Computed values

Calculations on Bi substituting for Se in a sheet of ZrSeTe (1 in 12) with rev-vdW-DF2 (remark: doubtful: it includes the strain energy of another functional's geometry) yield a substitution energy of 2.13 eV.
With hybrid DFT (HSE06), we obtain for the point defect $\mathrm{Be_{Ga}}$ (site 1 of 5) in Ga$_{5}$In$_{3}$P$_{2}$As$_{6}$ (P1, triclinic) (substituted fraction x = 1/10) (remark: doubtful: it includes the strain energy of another functional's geometry) a substitution energy of 1.13 eV.
Calculations on the point defect $\mathrm{Ag_{Mn}}$ in NaCl-type manganese mononitride (substituted fraction x = 1/16) with hybrid DFT (HSE06) (remark: not the ground state) yield a substitution energy of 3.48 eV.
With hybrid DFT (HSE06), we obtain for the point defect $\mathrm{B_{C}}$ (site 4 of 4) in VTa$_{7}$C$_{8}$ (P$\bar{1}$, triclinic) (substituted fraction x = 1/16) a substitution energy of -0.07 eV.
With PET-OMat-S (machine-learned potential), we obtain for the point defect $\mathrm{Ni_{Pt}}$ (site 2 of 3) in Pt$_{4}$MgCa$_{2}$Ge$_{3}$ (C222, orthorhombic) (substituted fraction x = 1/12) (remark: doubtful) a substitution energy of 0.51 eV.
Calculations on N substituting for O in La3SnO (R-3m) (1 in 7) with MACE-MPA-0 (machine-learned potential) yield a substitution energy of 2.75 eV.
Calculations on the point defect $\mathrm{Sb_{Te}}$ (site 1 of 3) in Al$_{4}$Ga$_{4}$Te$_{3}$Se$_{5}$ (P3m1, trigonal) (substituted fraction x = 1/9) with HSE06+D3(BJ) (remark: doubtful: it includes the strain energy of another functional's geometry) yield a substitution energy of 1.56 eV.
Calculations on the point defect $\mathrm{Mg_{Ag}}$ (site 4 of 5) in Al$_{4}$CuAg$_{5}$ (Pm, monoclinic) (substituted fraction x = 1/20) with r2SCAN+SOC (remark: doubtful: it includes the strain energy of another functional's geometry) yield a substitution energy of -0.03 eV.
Calculations on the point defect $\mathrm{In_{Cd}}$ (next to 2 S, 1 Se and 1 Te) in Cd$_{6}$S$_{4}$SeTe (P1, triclinic) (substituted fraction x = 1/12) with DFT (PBEsol) yield a substitution energy of 0.74 eV.
With DFT (r2SCAN), we obtain for the point defect $\mathrm{Ga_{Si}}$ (next to 8 Mo and 2 Si) in pentamolybdenum trisilicide (C2/c, monoclinic) (substituted fraction x = 1/12) a substitution energy of 0.71 eV.
Calculations on the point defect $\mathrm{Nb_{Ti}}$ in AlPtCoTi (I$\bar{4}$m2, tetragonal) (substituted fraction x = 1/8) with DFT (r2SCAN) (remark: doubtful: it includes the strain energy of another functional's geometry) yield a substitution energy of 1.25 eV.
With DFT (PBEsol), we obtain for the point defect $\mathrm{Li_{Nb}}$ in A15 AuNb$_{3}$ (substituted fraction x = 1/24) a substitution energy of 0.58 eV.
Calculations on Ga substituting for W in hP12-WB2 (P63/mmc) (1 in 16) with hybrid DFT (HSE06) yield a substitution energy of 3.12 eV.
Calculations on the point defect $\mathrm{Sn_{W}}$ (14-fold site) in A15 wolfram (substituted fraction x = 1/32) with PET-OMAD-S (machine-learned potential) yield a substitution energy of 1.95 eV.
With DFT (r2SCAN), we obtain for Sn substituting for Sb in Zr5FeSb3 (P63/mcm) (1 in 12) (remark: doubtful) a substitution energy of 0.40 eV.
Calculations on the point defect $\mathrm{Pb_{Ga}}$ (site 1 of 3) in Ga$_{4}$InPd$_{3}$La$_{2}$ (C222, orthorhombic) (substituted fraction x = 1/12) with DFT (r2SCAN) (remark: doubtful: it includes the strain energy of another functional's geometry) yield a substitution energy of 0.82 eV.